{"compound": "Sr2NiRuGa6", "space_group": "C2/m, no. 12", "method": "r2SCAN meta-GGA", "dNN(Ni–Ga) [Å]": 2.32, "dNN(Ru–Ga) [Å]": 2.46, "dNN(Sr–Ga) [Å]": 3.27}
{"compound": "Ba2GaTiTe5", "space_group": "Cmc2_1, no. 36", "method": "r2SCAN+rVV10", "dNN(Ga–Te) [Å]": 2.57, "dNN(Ti–Te) [Å]": 2.73, "dNN(Ba–Te) [Å]": 3.45}
{"compound": "CsRbB2Br8", "space_group": "P-3", "method": "r2SCAN+rVV10", "dNN(B–Br) [Å]": 2.02, "dNN(Rb–Br) [Å]": 3.42, "dNN(Cs–Br) [Å]": 3.83}
{"compound": "Sr8Ca2La", "space_group": "C2/m", "method": "r2SCAN meta-GGA", "dNN(Sr–Ca) [Å]": 4.12, "NN Sr–Sr separation [Å]": 4.12, "dNN(Sr–La) [Å]": 4.14}